Calculated properties

GGA-PBE gives ordered Bi₂Te₀.₅Se₀.₅ (P-3m1) (remark: doubtful: it includes the strain energy of another functional's geometry) a heat of formation of -0.1 eV/atom.
GGA-PBEsol gives TiTa₄Ru₅ (P4/mmm) a heat of formation of -0.4 eV/atom.
GGA-PBE predicts that KLaHf2O6 (P4/mmm) (remark: doubtful: it includes the strain energy of another functional's geometry) has a heat of formation of -3.3 eV/atom.
GGA-PBEsol predicts that TiHfCN (R3m) has a heat of formation of -1.5 eV/atom.
LAK predicts that GdYPt₂Bi₂ (R3m) (remark: doubtful: it includes the strain energy of another functional's geometry) has a heat of formation of -1.0 eV/atom.
GGA-PBEsol predicts that PbSrTi₂O₆ (P-6m2) has a heat of formation of -2.6 eV/atom.
GGA-PBE predicts that CaGa₂As₂ (R-3m) has a heat of formation of -0.6 eV/atom.
SevenNet-l3i5 (machine-learned potential) predicts that Mn₂FePd (P4/mmm) has a heat of formation of -0.1 eV/atom.